First-principles data

| Formula | System | Theory | Remark | Result |
|---|---|---|---|---|
| AlN(10-10), with one F on each top Al and one H on each top N, after adsorbing 2.2 HF per nm² | reaction HF(g) → HF(surface, split or whole), 0.93 nm² cell | HSE06//r2SCAN+rVV10 | not checked against measurements; a rebuilt layer, which a real surface needn't reach | cumulative average reaction energy up to this coverage, starting from zero -0.84 eV; ΔE_r averaged over the coverage interval starting at 1.1 nm⁻² and ending at this coverage -1.33 eV |
| amorphous In-Ga-Zn oxide (In:Ga:Zn = 1:4:1) | O atom (bonded to 2 Ga and 1 Zn at 1.79 to 1.95 Å), defect-free, quenched sample 2 | r2SCAN meta-GGA | such values missed their lab check; a learned potential made the glass | ¹⁷O QCC (C_Q) 4.67 MHz; asymmetry parameter η of the electric field gradient tensor 0.58 |
| Al at an Ta site in a-TaN | site average | RPBE on r2SCAN geometries | not checked against measurements; a learned potential made the glass; some hops don't start from their lowest state; sites were chosen for an easy hop of the host's atom | binding energy with an adjacent tantalum vacancy, positive when binding is favorable 0.18 eV; relative activation energy for vacancy hopping vs Ta (barrier difference less binding) -1.45 eV |
| Li–Ti pair (neutral atoms, isolated) | lowest electronic state found, head-on collision, vs. center-of-mass energy | scalar-relativistic MP2 | not checked against measurements | minimum interatomic separation R_min in a collision at 1 eV 1.905 Å; minimum interatomic separation R_min in a collision at 3 eV 1.536 Å; minimum interatomic separation R_min in a collision at 10 eV 1.158 Å; minimum interatomic separation R_min in a collision at 30 eV 0.900 Å; minimum interatomic separation R_min in a collision at 100 eV 0.629 Å; minimum interatomic separation R_min in a collision at 300 eV 0.4179 Å |
| gas-phase dissociative electron attachment e⁻ + Mo(NtBu)2(NH2) → Mo(NtBu)(NH2) + NtBu⁻ | - | r2SCAN-D4//ωB97X-D3(BJ) | not checked against measurements | minimum energy thermochemically required for the reaction at 0 K 4.42 eV |
| splitting of ReF(g) into atomic rhenium and atomic fluorine | - | CCSD(T)//ωB97X-D3(BJ) | not checked against measurements; includes a large, rough spin-orbit shift; a ground state's spin is unsure | bond dissociation energy (BDE) at 0 K 4.31 eV |
| the gas-phase dissociation Mo(CO)4(NH3) → Mo(CO)3(NH3) + CO | - | PBE0-D3(BJ)//ωB97X-D3(BJ) | not checked against measurements | bond dissociation energy (BDE) at 0 K 1.66 eV |
| gas-phase formation of Ta(SiCl₃)Cl₄ and SiCl₄ from TaCl₅ and Si₂Cl₆ by silylation | - | transition-state theory with Eckart tunneling on ωB97M-V//ωB97X-D3(BJ) | not checked against measurements; a far lower saddle may exist | log10(k_∞/cm³ molecule⁻¹ s⁻¹) at 100 °C -40.2; log10(k_∞/cm³ molecule⁻¹ s⁻¹) at 200 °C -35.0; log10(k_∞/cm³ molecule⁻¹ s⁻¹) at 300 °C -31.6; log10(k_∞/cm³ molecule⁻¹ s⁻¹) at 400 °C -29.2 |
| Ga-Zn-O in the amorphous phase (Ga:Zn at. ratio 5:1) | O atom (bonded to 2 Ga and 1 Zn; 2.58 Å from the defect) at an O vacancy holding one H (charge +1; as H on metal; the missing O was bonded to 3 Ga; nearest metals Ga at 1.8 Å, Ga at 2.2 Å, Ga at 2.4 Å, Ga at 3.3 Å and Ga at 3.5 Å) | r2SCAN meta-GGA | not checked against measurements; a learned potential made the glass; without the cell's charged background, about 0.2 eV higher per unit of positive charge; with the core hole its sign may differ | initial-state contribution to the O 1s binding energy shift from the average over O atoms in the defect-free film -0.44 eV; ΔE_B(O 1s, initial state) with respect to the same site in the defect-free cell 0.54 eV |
| m-hafnium oxide | substitutional Mn impurity at the Hf site (Mn_Hf), total magnetization (μB): 4 for q = -1, 5 for q = -2 | HSE06 hybrid DFT | the host also self-traps holes; such energies were too low in their lab check | vertical luminescence energy for valence-band hole capture, initial defect charge -2 1.46 eV; vertical optical transition energy for hole ionization at q = -1 4.46 eV |
| Mn–Ta pair (neutral atoms, isolated) | lowest electronic state found, head-on collision, vs. center-of-mass energy | scalar-relativistic r2SCAN | not checked against measurements | minimum interatomic separation R_min in a collision at 300 eV 0.834 Å; minimum interatomic separation R_min in a collision at 1000 eV 0.631 Å; minimum interatomic separation R_min in a collision at 3000 eV 0.4563 Å |
| c-indium oxide | substitutional Cr impurity at the In site (Cr_In), charge 0, spin 3/2, on the In site with 6 O at a mean 2.18 Å, about S6 symmetry, nucleus: In with 6 O at 2.13 to 2.24 Å, 3.81 Å from the atom with the most spin, mean of 6 alike | PBEsol on HSE06 geometries | - | spin-up minus spin-down electron count in the atom's Voronoi cell 0.001 electrons |
| monolayer NbOI₂ in the NbOI₂-type structure | subjected to -2% biaxial strain, after structural optimization of a polar input geometry | r2SCAN+rVV10 | not checked against measurements; it has no polar well | Nb-O distance (Nb with 6 neighbors) 1.91 Å; distance from 6-fold coordinated niobium to the nearest iodine atom 2.78 Å; longest Nb–I bond length (6-fold coordinated Nb) 2.88 Å |
| a Si dangling bond (backed by three Si) near the interface of HfO2 on Si(001) | 0.6 Å into the Si from interface 1, the upper (001) face of Si against HfO2, total charge 0, reaction: Si• + H2O → Si-OH + H | r2SCAN meta-GGA | one path at one site in one model; the released atom ends up bonded, not free; an end point may not be fully relaxed; not checked against measurements | ΔE_IS vs. DB⁰ + H₂O(g) -0.24 eV; final-state energy on the reaction path, measured from the unreacted neutral dangling bond and isolated H₂O 0.03 eV |
| an extra Sn atom in fluorosilicate glass (SiOF) with 7% F | charge +1, mean over cells | PBEsol on r2SCAN geometries | not checked against measurements; the glass is a bond-switching model; a lower path may be missing | migration energy barrier to a distance of 10 Å, referenced to the lowest site 0.92 eV |
| Sc-doped tetragonal (P42/nmc) ZrO₂ with Sc on 6.25% of cation sites and compensating vacancies on 1.56% of O sites | Zr₃₀Sc₂O₆₃ SQS supercell, one configuration, matched to the polar phase's (001) plane at -1% biaxial strain, own lowest-energy orientation | DFT (PBEsol) | the same calculation in r2SCAN+rVV10 missed its lab check | energy referenced to the polar Pca21 film 9.5 meV per formula unit |